Computed values

Formula; Space group; Theory; Remark; Energy relative to the composition-weighted average of BaSbO3 and BaAsO3 in their R-3 forms [meV atom⁻¹]
Ba2SbAsO6; Fm-3m, cubic; r2SCAN+rVV10; doubtful: the cell and its end members may not have kept one structure; 7.482